| Compound | Space group | Case | Theory | Remark | Result | expt. |
|---|---|---|---|---|---|---|
| Pb6SiGeO2 | P4/mmm | - | PBEsol | - | elastic stiffness coefficient c44 15.12 GPa; ν (Hill average) 0.343; isotropic aggregate V_P 3.116 km/s; aggregate shear-wave velocity V_S 1.524 km/s; Debye temperature from elastic wave velocities 177.0 K | - |
| MnCl3 | R-3 | - | r²SCAN+rVV10 | - | density 2.962 g/cm^3; mean nearest-neighbour distance 2.376 Å; a-axis length 6.069 Å; c-axis length 17.01 Å; average Mn-site bond length (6 nearest neighbors) 2.377 Å | - |
| CoPt | R-3m | at a pressure of 9 GPa | r²SCAN-L | - | density of electronic states g(E) within roughly 0.2 eV on either side of the Fermi level 0.961 states/eV per atom; mean carrier speed at the Fermi energy 4.110 10⁵ m/s; spin polarization ratio near the Fermi energy -63.73 %; largest atomic spin magnetic moment 1.896 μB | CoPt (CuAuI type, P4/mmm) at ambient pressure: ordered moment = 1.6 μB (for Co, ordered) |
| Bi2GeO5 | Cmc2_1 | - | MACE-MPA-0 (machine-learned potential) | - | enthalpy of formation -1.6 eV per atom | - |
| BaZnSb2 | P4/nmm | - | HSE06 | - | enthalpy of formation -0.7 eV per atom | - |
| Ca2Al3Ga5 | Amm2 | - | r²SCAN+SOC | - | calculated E_g 0.0 eV | - |
| YGaSn | P6/mmm | - | r2SCAN | doubtful: it includes the strain energy of another functional's geometry | enthalpy of formation -0.4 eV per atom | - |
| Mg3HgAu2 | P4/mmm | - | LDA | - | enthalpy of formation -0.6 eV per atom | - |